First-principles data

Within DFT (PBEsol), the [011]-oriented step edge on the aluminum-terminated (100) face of cubic ruthenium monoaluminide (RuAl) (No. 221) (unreconstructed, one layer high, from the vicinal (6 -1 1) surface with terraces 12.6 Å wide, second lowest-energy edge termination in PBEsol at midway chemical potentials, whose least coordinated atom is Al with 4 neighbours, with 1 more Al atom per period than the crystal and its terraces would have, for the Al atom with 11 neighbours within 3.09 Å) is found to have an outward displacement from the bulk position normal to the vicinal surface of -0.11 Å and an average bond length change relative to bulk of -2.2 %. AlCl3 adsorbed on a full inhibitor layer of (dimethylamino)trimethylsilane (bound by SiMe3(NMe2) → SiC5H14N* + ½ H2; 1.9 per nm²), less one molecule per cell, on clean Ru(0001) (1.57 nm² cell) was studied in r2SCAN+rVV10, where its nearest-neighbor distance from the molecule's Cl to surface Ru equals 2.50 Å, its nearest-neighbor distance from the molecule's Al to surface Ru equals 2.47 Å, its height of the precursor Al atom above the topmost heavy atom of the undisturbed layer equals -2.4 Å and its net Bader charge on the adsorbed molecule equals -0.07 e. Within r2SCAN with semicore states, a Ga atom (bonded to 4 O at 1.82 to 1.91 Å) in amorphous form of InGaZnO4 (defect-free, quenched sample 1) (remark: such values missed their lab check; a learned potential made the glass) is found to have a ⁷¹Ga quadrupolar coupling constant C_Q of 20.2 MHz. Within r2SCAN with semicore states, an In atom (bonded to 6 O at 2.08 to 2.45 Å) in amorphous In-Ga-Zn oxide (In:Ga:Zn = 5:1:6) (defect-free, quenched sample 3) (remark: such values missed their lab check, which had only other elements; a learned potential made the glass) is found to have a ¹¹⁵In C_Q of 252 MHz. AlH(N(CH3)3) on the (110) surface of molybdenum was studied in rev-vdW-DF2, where its nearest surface Mo distance from adsorbate Al equals 2.53 Å, its nearest surface Mo distance from adsorbate H equals 1.85 Å, its r(Al–N) within the adsorbate equals 2.02 Å, its r(C–N) within the adsorbate equals 1.49 Å and its r(Al–H) within the adsorbate equals 1.79 Å. Within transition-state theory on r2SCAN+rVV10, the reaction Si-O + H2O → Si-OH + H-O of one molecule with one Si-O bond in organosilicate glass (SiCOH) with two methyl groups to three Si (modelled as Si27C18O45H54) (at one 1.64 Å bond picked for a low product, with the attacked Si bonded to 3 O and 1 C, and the leaving O to 2 Si at an angle of 140° to the bond) (remark: not checked against measurements; the glass is a bond-switching model; may be several orders of magnitude too high; no tunnelling or back reaction) is found to have a log₁₀ of the elementary-step rate constant in s⁻¹ once the molecule has reached the bond, at 25 °C of -15.4 and a log10(r/s⁻¹) for the per-bond rate r at 25 °C and an equilibrium gas pressure of 1 bar of -16.3. Within r2SCAN on HSE06 geometries, the F–F complex (F_{O}–F_{O}) in quartz (silicon(IV) oxide) (No. 154) (charge -1, spin 1/2, about C1 symmetry, nucleus: F with 1 Si at 1.58 Å, part of the defect, 3.09 Å from the atom with the most spin) (remark: this charge is never the stable one; in a test radical the isotropic part was over 25% off the all-electron value) is found to have a Fermi contact hyperfine constant for ¹⁹F of -0.73 MHz and an anisotropic ¹⁹F hyperfine constant b (A∥ = a + 2b) of 0.93 MHz. the NH2⁻ + Co(NH2) fragmentation channel in DEA to gaseous Co(NH2)2 was studied in B2GP-PLYP-D3(BJ)//ωB97X-D3(BJ) (remark: not checked against measurements), where its thermochemical threshold at 0 K equals 3.11 eV. a single bromine solute atom on a substitutional site 3.1 Å below the (100) surface of tungsten was studied in RPBE on rescaled rev-vdW-DF2 geometries (remark: the same calculation in rev-vdW-DF2 missed its lab check on pure metals; reference state: run without spin, though it may be magnetic), where its segregation energy relative to the equivalent site 4.6 Å below the surface (negative if this site is favored) equals -0.56 eV. Within r2SCAN-D4//ωB97X-D3(BJ), the gas-phase dissociation AlMeF2 → AlF2 + CH3 (remark: not checked against measurements) is found to have an energy required to break the bond at T = 0 K of 3.35 eV. Within RPBE//rev-vdW-DF2, the surface reaction CH3O_ads → HCHO_ads + H_ads on CoSi(100), Co/Si termination is found to have an activation energy (Ea) relative to the adsorbed reactant state of 0.80 eV. Within transition-state theory on optB88-vdW//r2SCAN+rVV10, the reaction HfI4 → HfI3* + I* on Mo native oxide, modeled as a-MoO3 with 4.1 OH/nm² (1.46 nm² cell, gas at 10 Pa) (remark: r2SCAN+rVV10 missed its lab check on sticking probabilities; a higher saddle may lie on the way; includes a rearrangement of the surface; no saddle was found; one patch of a glass that a learned potential made; the path is probably at a poor site; the product can fall back, so it assumes a further step that takes 1 s) is found to have a log10 of the net rate per site in s⁻¹ at 150 °C, ignoring competing reactions of -1.2, a log10 of the net rate per site in s⁻¹ at 250 °C, ignoring competing reactions of -1.6, a log10 of the net rate per site in s⁻¹ at 350 °C, ignoring competing reactions of -3.6 and a log10 of the net rate per site in s⁻¹ at 450 °C, ignoring competing reactions of -5.0.